DFT results

amorphous Al2O3 surface bearing 7.2 OH groups per nm², reaction O-H* + MoOCl4 → O-MoOCl3* + HCl at a full inhibitor layer of butylphosphonic acid (bound by BuPO3H2 + OH* → PC4H10O3* + H2O; 5.4 per nm²), 1.11 nm² of surface per supercell by optB88-vdW//r2SCAN+rVV10 (remark: not checked against measurements; from a constrained structure, not a true saddle; one patch of a glass that a learned potential made; the reference layer relaxed to a lower form; the slab has a lower form) → ΔE‡ relative to the separated reactants 8.49 eV, transition-state energy relative to the adsorbed state 9.17 eV, change in transition-state energy on inhibition, inhibited minus uninhibited, most favourable site on each surface 9.69 eV